Task: estimate the PBEsol result for the Al(Si) defect (3-fold site) in WRuSi (space group P31m) (1 of 9 replaced) (remark: doubtful: the average over energy may be far from the value at the Fermi level itself, and can even change the other way).
Answer: density of states within about 0.4 eV of the Fermi energy 0.845 states/eV per atom

Task: estimate the PBEsol result for a K2PtH4(100) slab (space group I4/mmm) (5.7 Å thick film).
Answer: film thickness t from the outermost nuclear positions 4.707 Å and min. internuclear distance 1.637 Å

Q: What does r2SCAN give for ordered ZnS0.5Se0.5 (space group P-4m2)?
A: The lattice constant a is 3.911 Å and the lattice constant c is 11.03 Å.

Task: estimate the PBE+D3(BJ) result for the (11-20) surface of wurtzite GaSb (space group P63mc) (8.6 Å film).
Answer: CBM depth below vacuum 3.6 eV
In experiments on GaSb (cubic, F-43m), the electron affinity is 4.06 eV (300 K).

Task: estimate the PBE result for ordered Cd0.4Zn0.6Se0.8Te0.2 (space group Imm2).
Answer: volume per atom 27 Å³ per atom

Q: What does rSCAN give for the Hf(i)⁰ defect in Hf2Zr2CN2 (space group R3m) (28-atom simulation cell)?
A: The density of states within about 0.4 eV of the Fermi energy is 0.318 states/eV per atom.

Q: What does PBE give for a sheet of W2MoTeS2Se3?
A: The avg. NN distance r_NN is 2.507 Å, the thickness t measured between outermost atomic centres is 3.606 Å, the lattice constant a is 3.307 Å, the b-axis length is 17.16 Å, the S–neighbour distance averaged over the 3 closest atoms is 2.426 Å and the Te–neighbour distance averaged over the 3 closest atoms is 2.720 Å.

Task: estimate the SCAN result for the (10-10) surface of hexagonal LiZnSb (space group P63mc) (3.9 Å film) (remark: doubtful: it includes the strain energy of another functional's geometry).
Answer: E_surf 0.8 J m⁻²

Q: What does MS2 give for I substituting for Se in antifluorite Li2Se (space group Fm-3m) (1 in 16) (remark: doubtful)?
A: The cell spin magnetic moment is 0.110 Bohr magnetons and the maximum atom-resolved spin moment is 0.001 Bohr magnetons.

Q: What does PET-OMat-S (machine-learned potential) give for TaW2Si6 (space group Fmmm)?
A: The enthalpy of formation is -0.3 eV atom⁻¹.

Task: estimate the LDA result for F substituting for O (site 6 of 6) in HfZr3O8 (space group Pmm2) (1 in 16).
Answer: substitution energy E_sub 1.5 eV

Q: What does PBEsol+D3 give for a BaNCSCl(010) slab (space group P2_1/m) (9.3 Å thick film) (remark: doubtful: it includes the strain energy of another functional's geometry)?
A: The E_surf is 0.4 J m⁻².

Task: estimate the PBE result for the Mn(Ti) defect in TiTaNbC3 (space group P3m1) (1 of 4 replaced).
Answer: density of states within about 0.4 eV of the Fermi energy 0.368 states/eV per atom, degree of spin polarisation around E_F -3.74 %, cell spin magnetic moment 1.988 Bohr magnetons and maximum atom-resolved spin moment 2.145 Bohr magnetons

Q: What does PBEsol give for ordered PbSe0.8Te0.2 (space group R-3m)?
A: The enthalpy of formation is -0.5 eV atom⁻¹.

Q: What does MACE-MPA-0 (machine-learned potential) give for a NiCuSe2S2(110) slab (space group P2/m) (5.8 Å thick film)?
A: The E_surf is 0.2 J m⁻².

Task: estimate the r2SCAN result for the Pb(Sb) defect (site 1 of 2) in Ge2Sb2Te5 (space group Cm) (1 of 8 replaced).
Answer: computed energy gap between occupied and unoccupied states 0.000 eV